| formula | space group | functional | remark | formation energy referenced to the C2/m phases of GaI2 and GaBr2 [meV/atom] |
|---|---|---|---|---|
| monoclinic GaIBr | C2/m | PBE0 | doubtful: it includes the strain energy of another functional's geometry | 3.488 |